{"formula": "(110)-oriented LiTiPd6 surface", "sg": "Fm-3m, no. 225", "xc": "r2SCAN", "workfunction [eV]": 4.37}
{"formula": "Ni2NbGa", "sg": "P63/mmc", "case": "(11-22) surface", "xc": "r2SCAN", "workfunction [eV]": 4.16}